1. InScYN<sub>3</sub> [P3m1], (0001)-plane biaxial strain: -1.5%: PBE min. optical phonon freq. at Γ (imag. as negative) 100.7 cm⁻¹, mean electronic dielectric constant ε<sub>∞</sub> 9.296
2. zincblende gallium monoarsenide [F-43m], shear strain of +4.5% between the [110] and [001] directions: MACE-MPA-0 (machine-learned potential) min. optical phonon freq. at Γ (imag. as negative) 243.9 cm⁻¹
3. PbF2 [Fm-3m]: PBE (remark: doubtful) min. optical phonon freq. at Γ (imag. as negative) 111.7 cm⁻¹
4. moly disulfide, sheet, +1.6% in-plane uniaxial strain perpendicular to the shortest lattice vector: REBO (force field) min. optical phonon freq. at Γ (imag. as negative) 281.7 cm⁻¹
5. Ga<sub>2</sub>AlScN<sub>4</sub> [R3m], (0001)-plane biaxial strain: +1.6%: PBE min. optical phonon freq. at Γ (imag. as negative) 100.6 cm⁻¹, mean electronic dielectric constant ε<sub>∞</sub> 8.485, directionally averaged long-wavelength refractive index 2.913, birefringence (n<sub>e</sub> − n<sub>o</sub>) -0.071
6. FePbO<sub>2</sub> [P4/mmm]: PET-OMat-S (machine-learned potential) min. optical phonon freq. at Γ (imag. as negative) -246.7 cm⁻¹
7. tetradymite-type Sb2SeTe2 [R-3m], +2.25% uniaxial strain along [11-20]: PBE+D4 min. optical phonon freq. at Γ (imag. as negative) 51.14 cm⁻¹
8. In<sub>2</sub>Sc<sub>2</sub>YN<sub>5</sub> [Immm], (001)-plane biaxial strain: -0.8%: PBE min. optical phonon freq. at Γ (imag. as negative) 94.11 cm⁻¹
9. ordered GaTe<sub>0.5</sub>Se<sub>0.5</sub> [R3m], (0001)-plane biaxial strain: -1.2%: LDA min. optical phonon freq. at Γ (imag. as negative) 52.58 cm⁻¹
10. Sn<sub>3</sub>HfO<sub>8</sub> [Pmmm], (010)-plane biaxial strain: +4.5%: PBEsol min. optical phonon freq. at Γ (imag. as negative) 56.36 cm⁻¹
11. GeSi2N4 [Imma], +1.12% shear strain between [010] and [001]: PBEsol min. optical phonon freq. at Γ (imag. as negative) 171.1 cm⁻¹, mean electronic dielectric constant ε<sub>∞</sub> 5.806, directionally averaged long-wavelength refractive index 2.409
12. NiCu<sub>2</sub>Co [Cmmm]: PET-OMat-S (machine-learned potential) min. optical phonon freq. at Γ (imag. as negative) 110.9 cm⁻¹